Calculated properties

At the r2SCAN molecular dynamics level, the recoil ejection of CuBr from the surface of surface obtained by adding 6.1 Br atoms per nm² to bare Cu(111) (whole CuBr group kicked away from the surface along its normal, ligands shared with neighbours included, 9 Cu-Cu and 2 Br-Cu surface bonds, Cu 2.03 Å below the topmost atom, 0.66 nm² slab cell at 0 K, single trajectory, 6.232 eV recoil) shows a spin magnetic moment within the atom-centered spheres of the CuBr at 160.56 fs into the trajectory of 0.00 μB, a spin magnetic moment within the atom-centered spheres of the CuBr at 195.42 fs into the trajectory of 0.00 μB, a spin magnetic moment within the atom-centered spheres of the CuBr at 228.86 fs into the trajectory of 0.00 μB, a spin magnetic moment within the atom-centered spheres of the CuBr at 269.75 fs into the trajectory of 0.00 μB, a spin magnetic moment within the atom-centered spheres of the CuBr at 311.6 fs into the trajectory of 0.00 μB and a spin magnetic moment within the atom-centered spheres of the CuBr at 371.39 fs into the trajectory of 0.00 μB.